According to DFT-r2SCAN, V at the (11$\bar{2}$1)[1$\bar{1}$00] symmetric tilt grain boundary of hcp Ru (most compressed Ru substitutional site, solute coverage 1/0.84 nm⁻²) (remark: this method missed its lab check) has a segregation energy from substitutional solution in bulk ruthenium (negative when the solute is bound) of -0.11 eV.